DFT results

Cs2RbPu3F12 (R-3m) by r2SCAN -> magnetic moment 0.83 μ_B/atom
Pb2Cu7(AsO4)6 (P-1) by r2SCAN -> magnetic moment 0.03 μ_B/atom